formula; system; method; remark; stable charge state at the VBM of Al0.25Ga0.75N [e]; q (EF at Al0.25Ga0.75N CBM) [e]
Al vacancy near the interface of Si3N4 deposited on the polar faces of Al0.25Ga0.75N; 5.8 Å deep in Al0.25Ga0.75N, measured from interface 1 (metal-polar (0001) face of Al0.25Ga0.75N against Si3N4), 4 N neighbours; HISS; "one site in one model; shallow levels aren't counted; the defect moves or rebonds away from this site; a broken-symmetry spin state"; 4; -3
an Al vacancy near the interface of Al2O3 on Al0.25Ga0.75N(0001); 0.8 Å into the Al0.25Ga0.75N from interface 1, the Ga face, (0001), of Al0.25Ga0.75N against Al2O3, at a site bonded to 3 N + 1 O; DFT (r2SCAN); "one site in one model; shallow levels aren't counted; the defect moves or rebonds away from this site; includes a wider rearrangement of the stack"; 3; -3
gallium on the silicon site near the interface of SiO2 on polar-face Al0.25Ga0.75N; amorphous SiO2 on Al0.25Ga0.75N(000-1) (N face), interface no. 2, 1.2 Å from the interface into the SiO2, nearest neighbours 1 N + 3 O; DFT (r2SCAN); "one site in one model; shallow levels aren't counted; includes a wider rearrangement of the stack"; 1; -1